Relaxed structures from a DFT study of gaseous Ti(NHtBu)(OMe)3; name: (tert-butylamido)trimethoxotitanium

They can include metastable forms and fragments. An ion may have rearranged or come apart. Learned potentials proposed many of the starting structures.

The neutral form of Ti(NHtBu)(OMe)3 (7 C, 19 H, 1 N, 3 O and 1 Ti atoms, singlet), relaxed in ωB97X-D3(BJ):
31
pbc="F F F"
Ti 0.579 -0.753 -0.779
C -0.362 0.967 1.766
C -1.369 1.143 0.624
C -2.716 0.52 1.022
C -1.549 2.637 0.32
N -0.845 0.467 -0.566
H 0.622 1.375 1.486
H -0.24 -0.098 2.016
H -0.707 1.491 2.671
H -3.448 0.626 0.204
H -2.589 -0.553 1.23
H -3.135 1.007 1.918
H -2.248 2.781 -0.52
H -1.952 3.176 1.193
H -0.585 3.091 0.042
H -1.435 0.621 -1.377
C 2.683 1.425 -0.688
O 2.138 0.137 -0.616
H 3.362 1.599 0.166
H 3.262 1.549 -1.62
H 1.89 2.195 -0.667
C 0.345 -2.683 -3.094
O 0.377 -1.454 -2.417
H 0.217 -3.524 -2.389
H -0.495 -2.696 -3.809
H 1.282 -2.836 -3.657
C 1.413 -2.454 1.544
O 0.596 -2.038 0.482
H 0.911 -2.272 2.511
H 1.62 -3.536 1.464
H 2.375 -1.911 1.542

The cation of Ti(NHtBu)(OMe)3 (7 C, 19 H, 1 N, 3 O and 1 Ti atoms, charge +1, doublet), relaxed in ωB97X-D3(BJ):
31
pbc="F F F"
Ti 0.694 -0.732 -0.651
C -0.568 0.869 1.934
C -1.551 1.043 0.776
C -2.998 0.74 1.2
C -1.453 2.476 0.183
N -1.18 0.169 -0.314
H 0.465 1.088 1.618
H -0.612 -0.154 2.335
H -0.821 1.565 2.746
H -3.699 0.874 0.361
H -3.089 -0.288 1.582
H -3.294 1.432 2.002
H -2.145 2.611 -0.662
H -1.729 3.188 0.975
H -0.427 2.695 -0.148
H -1.929 0.093 -1.006
C 2.829 1.424 -1.241
O 1.834 0.596 -0.662
H 3.804 1.192 -0.787
H 2.877 1.257 -2.328
H 2.579 2.477 -1.042
C 0.523 -2.563 -3.139
O 0.502 -1.49 -2.21
H 0.562 -3.524 -2.605
H -0.388 -2.519 -3.755
H 1.405 -2.462 -3.789
C 1.594 -2.434 1.775
O 0.944 -1.871 0.649
H 0.846 -2.633 2.558
H 2.072 -3.381 1.485
H 2.355 -1.738 2.162

The anion of Ti(NHtBu)(OMe)3 (7 C, 19 H, 1 N, 3 O and 1 Ti atoms, charge -1, doublet), relaxed in ωB97X-D3(BJ):
31
pbc="F F F"
Ti 1.345 -0.76 -0.179
C -2.447 0.279 1.15
C -1.141 0.925 0.642
C -1.475 2.281 -0.011
C -0.2 1.158 1.833
N -0.464 0.05 -0.3
H -2.221 -0.685 1.632
H -3.128 0.082 0.304
H -2.979 0.924 1.874
H -0.549 2.76 -0.366
H -2.134 2.132 -0.885
H -1.987 2.969 0.688
H 0.742 1.616 1.489
H -0.66 1.819 2.588
H 0.054 0.198 2.311
H -1.059 -0.123 -1.104
C 2.745 1.676 -1.118
O 2.65 0.632 -0.209
H 3.759 2.13 -1.104
H 2.552 1.352 -2.163
H 2.021 2.492 -0.898
C 0.407 -1.819 -2.817
O 1.393 -1.74 -1.849
H -0.544 -2.252 -2.432
H 0.148 -0.827 -3.253
H 0.724 -2.463 -3.668
C 0.47 -2.98 1.572
O 1.385 -1.974 1.294
H -0.43 -2.596 2.101
H 0.106 -3.493 0.655
H 0.919 -3.763 2.222

The neutral form of Ti(NHtBu)(OMe)2 (6 C, 16 H, 1 N, 2 O and 1 Ti atoms, doublet), relaxed in ωB97X-D3(BJ):
26
pbc="F F F"
Ti -1.225 -0.05 -0.687
C 1.52 -1.049 2.214
C 1.196 0.128 1.28
C 2.013 0.001 -0.01
C 1.535 1.455 1.977
N -0.228 0.102 0.935
H 0.927 -0.983 3.14
H 2.586 -1.058 2.494
H 1.278 -2.004 1.722
H 1.777 -0.942 -0.529
H 1.788 0.833 -0.696
H 3.092 0.015 0.209
H 1.304 2.303 1.315
H 2.601 1.503 2.253
H 0.94 1.57 2.899
H -0.792 0.179 1.778
C 0.311 -0.314 -3.474
O -0.371 -0.191 -2.265
H 1.403 -0.3 -3.306
H 0.055 0.517 -4.155
H 0.051 -1.263 -3.976
C -4.396 -0.092 -0.631
O -3.012 -0.051 -0.457
H -4.859 0.846 -0.276
H -4.661 -0.226 -1.695
H -4.833 -0.929 -0.059

The cation of Ti(NHtBu)(OMe)2 (6 C, 16 H, 1 N, 2 O and 1 Ti atoms, charge +1, singlet), relaxed in ωB97X-D3(BJ):
26
pbc="F F F"
Ti -1.166 0.136 -0.745
C 1.403 -0.955 2.151
C 1.152 0.268 1.262
C 2.034 0.218 0.015
C 1.391 1.567 2.042
N -0.272 0.25 0.843
H 0.758 -0.935 3.045
H 2.449 -0.967 2.493
H 1.209 -1.889 1.601
H 1.88 -0.717 -0.546
H 1.834 1.073 -0.653
H 3.093 0.265 0.304
H 1.201 2.449 1.41
H 2.434 1.612 2.391
H 0.738 1.624 2.927
H -0.882 0.271 1.663
C 0.376 -0.556 -3.409
O -0.267 -0.22 -2.186
H 0.057 -1.561 -3.721
H 1.465 -0.538 -3.256
H 0.094 0.178 -4.178
C -4.263 -0.329 -0.704
O -2.877 -0.054 -0.52
H -4.835 0.583 -0.478
H -4.448 -0.642 -1.741
H -4.558 -1.13 -0.011

The anion of Ti(NHtBu)(OMe)2 (6 C, 16 H, 1 N, 2 O and 1 Ti atoms, charge -1, singlet), relaxed in ωB97X-D3(BJ):
26
pbc="F F F"
Ti 1.064 0.801 -0.554
C -1.08 -1.172 2.454
C -1.311 -0.539 1.067
C -2.737 0.046 1.014
C -1.174 -1.625 -0.008
N -0.325 0.492 0.805
H -0.063 -1.593 2.502
H -1.812 -1.971 2.674
H -1.165 -0.405 3.244
H -2.854 0.837 1.775
H -3.509 -0.724 1.198
H -2.911 0.5 0.026
H -1.329 -1.189 -1.008
H -1.907 -2.437 0.148
H -0.158 -2.049 0.011
H -0.387 1.226 1.505
C 1.418 -1.401 -2.867
O 1.316 -0.429 -1.902
H 2.421 -1.88 -2.867
H 0.672 -2.212 -2.715
H 1.249 -0.992 -3.886
C 2.935 3.362 -0.529
O 1.999 2.379 -0.298
H 3.594 3.122 -1.391
H 2.456 4.34 -0.75
H 3.596 3.513 0.351
